Computed values

1. amorphous InGaZnO_x (In/Ga/Zn molar ratio 3/2/1), O atom (bonded to 1 In, 1 Ga and 1 Zn; 3.05 Å from the defect) at an O vacancy holding two H (charge +2; as one H on metal and a hydroxyl; the missing O was bonded to 2 In, 1 Ga and 1 Zn; nearest metals Zn at 1.8 Å, Ga at 1.9 Å, In at 2.8 Å, In at 2.8 Å and In at 3.2 Å): r²SCAN (remark: such values missed their lab check; a learned potential made the glass) ¹⁷O QCC (C_Q) 5.76 MHz, EFG asymmetry parameter η 0.56
2. amorphous indium zinc oxide with an atomic In:Zn ratio of 2:1, O atom (bonded to 1 In and 2 Zn at 1.92 to 2.17 Å), melt-quench model no. 3, without defects: r2SCAN with semicore states (remark: such values missed their lab check; a learned potential made the glass) ¹⁷O QCC (C_Q) -1.98 MHz
3. amorphous InGaZnO_x (In/Ga/Zn molar ratio 2/3/1), O atom (bonded to 2 Ga and 1 Zn; 3.95 Å from the defect) at an O vacancy (charge +2; the missing O was bonded to 1 In, 1 Ga and 1 Zn; nearest metals Zn at 1.7 Å, Ga at 1.9 Å, In at 2.3 Å, Ga at 3.5 Å and Ga at 3.8 Å): LAK on r2SCAN geometries (remark: such values missed their lab check; a learned potential made the glass) ¹⁷O QCC (C_Q) 4.04 MHz